SnHgZn2S4 in Pmm2, orthorhombic
functional: GGA-PBEsol
formation enthalpy: -0.40 eV per atom

Ta2CaK2O7 in I4/mmm, tetragonal
functional: MACE-MPA-0 (machine-learned potential)
formation enthalpy: -2.87 eV per atom

Au2GeSe3 in Imm2, orthorhombic
functional: HSE12s+SOC
volume per atom: 25.1 Å³/atom

MoAl2 in Cmcm
functional: GGA-PBEsol
formation enthalpy: -0.28 eV per atom

W4S5Se3 in Pm, monoclinic
functional: BEEF-vdW
remark: doubtful: it relaxed to a cell whose proportions differ from the given one's by over 8%
formation enthalpy: -0.59 eV per atom

Hf4O in Pm-3m
functional: DFT-LDA
volume per atom: 17.1 Å³/atom

TaRbF6 in Fm-3m, cubic, +2% uniaxial strain along [001]
functional: SG4
remark: without LO-TO splitting
highest optical phonon frequency at Γ: 679 cm⁻¹

RhRu2LaB2 in Cmmm, orthorhombic, on the lattice of YRu2RhB2
functional: revTPSS
calculated band-gap energy: 0.00 eV

TeO2 in C2, -1.5% biaxial strain in the (100) plane
functional: GGA-PBEsol
remark: doubtful: it relaxed to a cell whose proportions differ from the given one's by over 8%
total (electronic + ionic) dielectric constant: 21.7
experiment: unstrained TeO2 (P41212): static permittivity 23.4 (single crystal, 298 K)

Ba2SeH2 in I4/mmm
functional: HSE06 hybrid DFT
formation enthalpy: -1.23 eV per atom

Sc3InBi2O4 in Amm2
functional: GGA-PBEsol
mean density of states in a window of roughly ±0.4 eV centred on EF: 0.155 states/eV per atom
arithmetic mean of the Voigt and Reuss shear moduli: 27.69 GPa
VRH-averaged elastic modulus E: 73.33 GPa
maximum phonon frequency at Γ (simulation cell): 666.9 cm⁻¹
Poisson's ratio (Hill): 0.324
longitudinal sound velocity vl (polycrystalline): 3.912 km s⁻¹

MoSi2-type PdTi2 in I4/mmm, tetragonal, -1.5% uniaxial strain along [100]
functional: EAM (force field)
lowest zone-centre optic mode frequency (negative when imaginary): 181.0 cm⁻¹

Sr2MnO3 in Immm
functional: rigid-ion Morse (force field)
remark: doubtful: it relaxed to a cell whose proportions differ from the given one's by over 8%
arithmetic mean of the Voigt and Reuss shear moduli: 35.85 GPa
VRH-averaged elastic modulus E: 92.90 GPa
Poisson's ratio (Hill): 0.296
longitudinal sound velocity vl (polycrystalline): 5.007 km s⁻¹
isotropic aggregate VS: 2.696 km s⁻¹
Debye temperature from elastic constants: 358.6 K

OsWV4 in Cmmm, orthorhombic
functional: HSE06 hybrid DFT
volume per atom: 13.5 Å³/atom

Al3Ga2InP6 in P3m1, trigonal
functional: DFT-LDA
harmonic average of the effective mass of holes over crystal directions: 0.360 m_0

Sc4In3N7 in R3m, -3% uniaxial strain along [0001]
functional: r2SCAN meta-GGA
energy difference ΔE with respect to the unstrained lattice: 12.07 meV atom⁻¹
longitudinal stress in uniaxial tension (+) or compression (−): -10.71 GPa